| crystal | space group | theory | ΔHf [eV per atom] |
|---|---|---|---|
| Ti3Mo2Si3 | Amm2 | r²SCAN | -0.62 |
| Ta4NiGa | P4/nbm | r²SCAN | -0.27 |
| CaTi(BO3)2 | R-3 | r²SCAN | -3.05 |
| Ti6SiC4 | P63/mmc | r²SCAN | -0.89 |
| Tl2Sr2O5 | Cmc2_1 | r²SCAN | -1.83 |
| Cu5V2O10 | P-1 | r2SCAN+U | -1.44 |
| Ba6N3H2Br | P-3m1 | r²SCAN | -0.93 |
| AgVCl5 | P-1 | r²SCAN | -1.18 |
| Ca4IrO6 | R-3c | r²SCAN | -2.60 |
| Ca3Tc2O7 | Cmc2_1 | HSE | -2.41 |
| inverse perovskite Sr3SnO | - | r2SCAN+rVV10 | -1.74 |
| Cs2Te2 | P6_3/mmc | r²SCAN | -1.06 |
| Au2BrCl3 | P-1 | r2SCAN+rVV10 | -0.28 |
| K4NaCl5 | R-3m | r2SCAN+rVV10 | -2.25 |
| Hf4AlC3 | P6_3/mmc | r²SCAN | -0.95 |
| tungsten phosphide | I4_1md | r²SCAN | -0.38 |